DFT results

## trigonal In$_{3}$AgPt$_{2}$Y$_{3}$ (P31m, #157)
r2SCAN-L results
density of states within about 0.4 eV of the Fermi level: 0.498 states/eV per atom

## hexagonal Co$_{6}$TiSi$_{6}$ (P6/mmm, #191)
hybrid DFT (HSE06) results
remark: doubtful: it includes the strain energy of another functional's geometry
formation energy: -0.3 eV per atom